DFT results

At the PBEsol on HSE06 geometries level, Cu replacing Ge in rutile germanium(IV) oxide (charge 0, spin 3/2, about Cs symmetry, nucleus: Cu with 6 O at 1.90 to 1.98 Å, part of the defect and with the most spin) (remark: transition-metal guests' couplings missed their lab check; not a gapped ground state in this method; much of the isotropic part may be the PAW potential's error; the orbital term is left out, and may be large) shows a ⁶³Cu isotropic hyperfine constant of -121 MHz.